Simulation summary

Calculations on the reaction PH2C(CH3)3(g) → PHC(CH3)3* + H* (dissociative adsorption) at neighbouring atoms of two dimers in one row (bare Si and bare Si) on 2×1 reconstruction of the clean Si(001) surface (cell cross-section 2.36 nm² parallel to the surface) with HSE06-D3(BJ)//r2SCAN+rVV10 (remark: not checked against measurements) yield a pre-reaction adsorption energy, negative when bound of -2.02 eV.